First-principles data

formula  space group  case  method  remark  result
Si  Fd-3m  interstitial As at the 90° Shockley partial, Burgers vector 1/6⟨112⟩, line along ⟨110⟩, glide plane (111), core structure: glide set, with the double-period reconstruction, one defect per 15.4 Å of line  HSE06 on r²SCAN geometries  not checked against measurements  ground-state charge of the core-segregated defect with EF at the middle of the band gap 0.00 e; most stable charge state in the bulk with the Fermi level at mid-gap 0.00 e; core-site defect level (+1/0) above bulk Ev 0.37 eV; Fermi level above the bulk VBM at which the defect in the bulk changes between charge states +3 and 0 0.36 eV; Fermi level above the bulk VBM at which the defect in the bulk changes between charge states 0 and -1 0.81 eV
4H-SiC  P63mc  C on Si's site next to Mg on Si's site, 4H polytype, charge +1, spin 3/2, on the hexagonal site of Si and the quasi-cubic site of Si, about Cs symmetry, nucleus: Mg with 4 C at 2.13 to 2.24 Å, part of the defect, 3.02 Å from the atom with the most spin  DD-PBE0 on HSE06 geometries  the sign means little, as η is near 1  CQ(²⁵Mg) 7.10 MHz
unmodified platinum (111)  -  ordered monolayer of the alkyne C14H26 (R-C≡CH → RCC* + ½ H2, R = dodecyl), grafting density 5 molecules/nm², 1 per simulation cell  rev-vdW-DF2  this kind of calculation missed its lab check; such tilts were far too large  tail-group tilt (from surface normal) 34 deg
TaCl5 adsorbed on Si-terminated TaSi2(10-12) precovered with 6.5 CH3 per nm²  -  1.53 nm² cell  optB88-vdW//rev-vdW-DF2  a rough estimate, and no saddle; the path's top lies elsewhere  penetration energy of the molecule through the preadsorbed layer vs. gas phase 0.25 eV
gas-phase ion-pair formation e⁻ + VH(OEt)3 → VH(OEt)2⁻ + OEt⁺ (rearranged) + e⁻  -  -  r²SCAN-D4//ωB97X-D3(BJ)  not checked against measurements  thermodynamic threshold energy at 0 K 9.31 eV
zircon-type HfSiO₄  -  substitutional W impurity at the Si site  HSE06  a further charge may be stable  highest stable charge state 2 e; lower limit of the stable charge states -4 e
amorphous InGaZnO₄ cooled from the melt at 3 K/ps  -  In atom (bonded to 5 O at 2.10 to 2.25 Å), no defects, quench #6  LAK on r²SCAN geometries  such values missed their lab check, which had only other elements; a learned potential made the glass  ¹¹⁵In nuclear quadrupole coupling constant (C_Q) -227 MHz
the transition state of the gas-phase protolysis Mo(CH3O)2F4 + CH3OH → Mo(CH3O)3F3 + HF  -  singlet path  ωB97X-D3(BJ)  -  distance between the Mo and F atoms of the bond being broken 2.42 Å; Mo-F Mayer bond order (breaking bond) 0.41; distance between the H and O atoms of the bond being broken 1.22 Å; H-O Mayer bond order (breaking bond) 0.41; length of the forming Mo–O bond 2.07 Å; Mayer's bond order for the nascent molybdenum-oxygen bond 0.68